{"formula": "an N dangling bond (backed by two Ga and one Al) with added F near the interface of Si3N4 on the polar faces of Al0.25Ga0.75N", "case": "1.0 Å into the Al0.25Ga0.75N from interface 2, the N face, (000-1), of Al0.25Ga0.75N against Si3N4", "xc": "r2SCAN", "remark": "one site in one model; shallow levels aren't counted; a lower structure may be missing; the passivant doesn't stay bonded at the defect; the defect moves or rebonds away from this site; its depth differs with its charge", "q(E_F = E_VBM), Al0.25Ga0.75N [e]": -1, "stable defect charge state at E_F = E_C of Al0.25Ga0.75N [e]": -2}